Calculated properties

PBE+D3(BJ) predicts that Mn1 S2 Se2 V1 in P-6m2 (remark: not the ground state) has a density of 5.249 g/cm³, a mean distance to the nearest neighbour of 2.372 Å, a lattice constant a of 3.180 Å, a lattice constant c of 11.85 Å and a mean distance from the Mn site to its 6 nearest neighbours of 2.292 Å.